First-principles data

With PBEsol, we obtain for a (10-10) film of KCoCl3 (about 12 Å thick (on the ordered crystal's own axes)) a lattice constant a of 5.718 angstrom, a lattice constant b of 6.797 angstrom, an average nearest-neighbor distance ⟨d$_{NN}$⟩ of 2.548 angstrom and a height difference Δz between the highest and lowest atoms of 9.622 angstrom. With r2SCAN, we obtain for monoclinic La$_{6}$SiP$_{2}$S$_{3}$ in C2/m, no. 12 a lattice constant a of 18.55 angstrom, a lattice constant b of 4.265 angstrom and a c of 8.507 angstrom. Calculations on orthorhombic zinc diphosphide (ZnP$_{2}$) in Pna2$_{1}$, no. 33 with HSE06 yield a lattice constant a of 9.299 angstrom, a lattice constant b of 5.136 angstrom, a c of 5.023 angstrom, a mass density of 3.525 g/cm3, an average nearest-neighbor distance ⟨d$_{NN}$⟩ of 2.238 angstrom and a smallest interatomic separation of 2.171 angstrom. When ZnP2 (phase not stated) is measured, the density is 3.51 g/cm³. With r2SCAN+rVV10, we obtain for tellurium substituting for chlorine (Te$_{Cl}$) (site 2 of 2) in hexagonal nickel dichloride (NiCl$_{2}$) in P6$_{3}$mc, no. 186 (sublattice concentration 1/16) a lattice constant a of 3.462 angstrom, a c of 11.73 angstrom, a mean dopant-site bond length (CN = 3) of 2.581 angstrom and a relative variation of the volume per atom of 3.291 %.